DFT results

| formula | symmetry | case | method | V/N [Å³/atom] |
|---|---|---|---|---|
| ordered Mg₀.₅Zn₀.₅O | R3m | - | PBE | 12.4 |
| In6GaP5As2 | I4mm | +0.8% biaxial strain in the (001) plane | PBEsol | 20.7 |
| GaSc5N6 | P-6m2 | - | PBEsol | 12.9 |
| MgSe₂ | P6₃/mmc | - | r²SCAN | 24.7 |